AlNi$_{3}$O$_{6}$ (space group P$\bar{3}$m1) | r2SCAN, from the optical spectrum | plasma energy of the free electrons 0.75 eV
Ba2CaRh (space group Immm) | r2SCAN+rVV10 (remark: the magnetic order is undecided) | largest atomic moment 0.02 μB | magnetisation 0.02 T | size of the spin polarisation at Fermi level 10 %
InSbSe (space group Pm) | strained cells' levels (r2SCAN, without spin-orbit coupling) | holes' deformation potential 1.3 eV
InSe$_{2}$ (space group P2$_{1}$/c) | r2SCAN+rVV10 | bulk modulus 32 GPa
YB (space group R-3m), (0001) surface | r2SCAN+D4 | surface energy 1.00 J/m2
Hf$_{3}$Sc (space group P6$_{3}$/mmc) | r2SCAN | volume 22.6 Å³/atom
InScSe$_{2}$ (space group R$\bar{3}$m) | HSE06 | computed least direct gap 1.52 eV | computed band gap with spin-orbit coupling 0.51 eV
Si2BP (space group I-42d) | r2SCANh | net moment 0.00 μB/atom
La4Sn2O (space group I4/mmm) | r2SCAN | largest atomic moment 0.19 μB | magnetisation 0.09 T | size of the spin polarisation at Fermi level 47 %
ordered Mg$_{0.5}$Cd$_{0.5}$Se (space group Pna2$_{1}$) | HSEsol | volume 26.9 Å³/atom
CaNb2O4 (space group Pbcm) | Boltzmann equation in r2SCAN | share of the lattice thermal conductivity that is tunnelling between modes at 300 K by the Boltzmann equation in r2SCAN 1.36 % | ratio of the best direction's lattice thermal conductivity to the worst's at 300 K by the Boltzmann equation in r2SCAN 3.02 | lattice thermal conductivity in r2SCAN at 300 K in the worst direction 11.46 W/(m K) | mean width of the phonons, as a share of their frequency, at 300 K by the Boltzmann equation in r2SCAN 0.55 % | mean lattice thermal conductivity at 300 K by the Boltzmann equation in r2SCAN 26.06 W/(m K)
antimony oxysulfide (Sb$_{2}$OS$_{2}$) (space group P4/nmm) | rev-vdW-DF2 | energy of formation -0.64 eV/atom